Compound	Space group	Case	Method	Remark	Result
Hf2ZrTi3N6	#12	-1.6% uniaxial strain along [100]	HSE03+SOC	-	electronic density of states near the Fermi level (within about 0.4 eV) 0.328 states/eV per atom; strain energy per atom 3.388 meV per atom; uniaxial stress σ (positive in tension) -6.744 GPa
MoGaAs	P4/nmm	-	PBEsol	-	elastic constant C33 374.9 GPa; elastic constant C44 104.4 GPa; Poisson's ratio (Voigt–Reuss–Hill average) 0.229; aggregate compressional wave velocity V_P 6.149 km/s; polycrystalline transverse sound velocity 3.647 km/s; θ_D from the mean sound velocity 483.1 K
MgZrCo4	#216	-	MS0	-	net magnetization 0.49 μ_B/atom
SrLaPd2As2	P-3m1	-	PET-OMat-S (machine-learned potential)	-	Hill-averaged shear modulus G_H 27.04 GPa; Hill Young's modulus E_H 72.14 GPa; elastic constant C11 134.1 GPa; elastic constant C12 85.99 GPa; elastic constant C13 39.05 GPa; elastic constant C33 89.67 GPa
HfSiC2	#186	at 10 GPa	WC	-	calculated direct gap E_g,dir 0.936 eV
Mg3SnO	#221	on the lattice of Mg3GeO	vdW-DF2	without LO-TO splitting	highest-frequency Γ mode without LO–TO splitting 382 1/cm
PbGe2Te3	Cm	-1% biaxial strain in the (001) plane	r2SCAN	without LO-TO splitting	highest-frequency Γ mode without LO–TO splitting 154 1/cm
FrLiZnTeSe	#20	-	PBEsol	-	polycrystalline transverse sound velocity 1.570 km/s; θ_D from the mean sound velocity 170.2 K
WPtCd	#129	+1.5% biaxial strain in the (001) plane	HSE06	-	calculated band gap E_g 0.00 eV
CoTeI	#59	+1.6% uniaxial strain along [100]	HSE06	-	electronic density of states near the Fermi level (within about 0.2 eV) 0.200 states/eV per atom
In2SnBi2	#12	-0.5% biaxial strain in the (100) plane	HSE06	-	calculated band gap E_g 0.00 eV
YAgSSe	#35	+1.5% uniaxial strain along [010]	vdW-DF-cx	-	atomic volume 22.4 Å3/atom
BeZnGe2As4	#82	-	PBEsol	-	formation energy from the elements -0.14 eV/atom
KRbZnSnTe4	#23	-	mBEEF	-	calculated band gap E_g 1.27 eV
In3Ga5P2As6	#160	-0.8% biaxial strain in the (0001) plane	r2SCAN	-	unit-cell parameter a 4.051 angstrom; cell parameter along the c axis 80.78 angstrom; D_calc 5.227 g/cm^3; average nearest-neighbor distance ⟨d_NN⟩ 2.466 angstrom; minimum first-shell coordination distance d_min of In 2.553 angstrom; longest center-to-vertex distance in the In coordination polyhedron 2.635 angstrom
NbWIr6	#187	-	HSE06	without LO-TO splitting	highest-frequency Γ mode without LO–TO splitting 218 1/cm